Calculated properties

r2SCAN meta-GGA predicts that V(La)× in LaAlSi₂ [P3̄m1, No. 164] (La-rich growth conditions) has a formation energy before relaxation of 4.07 eV.

r2SCAN+rVV10 gives a neutral As vacancy in SiAsTe3 [R-3] (As-rich) a formation energy before relaxation of 1.39 eV.

r2SCAN meta-GGA predicts that a neutral Mo vacancy in Mg3MoO6 [R3] (Mo-rich) has a formation energy before relaxation of 17.66 eV and a change in net magnetisation of 2 Bohr magnetons.

r2SCAN+rVV10 gives V(Se)× in CsHgGeSe₃ [C2/m, No. 12] (4i site at (0.34, 0, 0.14), Se-rich conditions) a formation energy before relaxation of 1.95 eV and a change in net magnetisation of 0.0 Bohr magnetons.

r2SCAN meta-GGA predicts that V(Ga)× in Mo₂Ga₂C [P6₃/mmc, No. 194] (Ga-rich growth conditions) has a formation energy before relaxation of 2.52 eV and a change in net magnetisation of 0.0 Bohr magnetons.

r2SCAN meta-GGA predicts that V(O)× in K2NiF4-type Ca₂GeO₄ (Wyckoff 4c, x = 0, y = 0.5, z = 0, oxygen-rich) has a formation energy before relaxation of 5.37 eV and a change in net magnetisation of 0.0 Bohr magnetons.

r2SCAN meta-GGA predicts that V(Co)× in Co₅B₂P [I4/mcm, No. 140] (Wyckoff 4c, x = 0, y = 0, z = 0, cobalt-rich) has a formation energy before relaxation of 0.64 eV and a change in net magnetisation of -2.8 Bohr magnetons.

r2SCAN meta-GGA gives V(S)× in SrSnS₃ [Pnma, No. 62] (Wyckoff 4c, x = 0.35, y = 0.25, z = 0.5, sulfur-rich) a formation energy before relaxation of 2.60 eV and a change in net magnetisation of 0.0 Bohr magnetons.

r2SCAN meta-GGA predicts that V(Ga)× in alpha-AgGaO₂ (Ga-rich growth conditions) has a formation energy before relaxation of 10.00 eV.

r2SCAN meta-GGA gives V(Ag)× in YAgSi [P6̄2m, No. 189] (Ag-rich growth conditions) a formation energy before relaxation of 1.50 eV and a change in net magnetisation of 0.0 Bohr magnetons.

r2SCAN meta-GGA gives a neutral Rb vacancy in RbBe2(BO3)F2 [R-3c] (Rb-rich) a formation energy before relaxation of 7.29 eV.

r2SCAN meta-GGA gives V(O)× in YSc₃O₆ [P2₁/m, No. 11] (in the oxygen-rich limit, 2e position at fractional coordinates 0.47, 0.25, 0.1) a formation energy before relaxation of 6.79 eV and a change in net magnetisation of 0.0 Bohr magnetons.